First-principles data

With RPBE + a wind-force scattering model, we obtain for the jump of one host Al atom into a neighboring Al vacancy in AuAl (P21/m) (3.43 Å jump with fractional vector 0, -1, 0, from the 2e Al site whose nearest neighbor is Au at 2.61 Å to an equivalent one, cell with β = 92°) (remark: the same calculation in r2SCAN missed its lab check; the jump passes through an intermediate minimum) an electromigration wind-force coefficient K, Z*_wind × ρ, with j parallel to the jump vector (negative = force in the direction of electron flow) of -93 micro-ohm cm.
Calculations on the point defect Co_i in CoSi2 (#225) with DFT (r2SCAN) yield a ΔV_rel, 192-site supercell of 2.8 Å^3, a shortest defect–Si distance of 2.41 angstrom and a Bader charge on the Co point-defect atom of -0.16 e.
Calculations on the gas-phase dissociation ZrEtCl → ZrCl + C2H5 with CCSD(T)//ωB97X-D3(BJ) (remark: not checked against measurements; a ground state's spin is unsure) yield a ΔE_diss(0 K) of 3.08 eV.
Calculations on an O atom (bonded to 1 Ga and 3 Zn; 2.98 Å from the defect) at interstitial H (charge -1; as H on metal; nearest metals Zn at 1.7 Å, In at 1.8 Å, Zn at 2.9 Å, Ga at 3.2 Å and In at 3.4 Å) in amorphous InGaZnO4 (cooled at 270 K/ps) with LAK on r²SCAN geometries (remark: such values missed their lab check; a learned potential made the glass; usually not the lowest form at this charge; includes a lasting rearrangement of the glass; the sign means little, as η is near 1) yield a C_Q (e²qQ/h) of ¹⁷O of 2.67 MHz.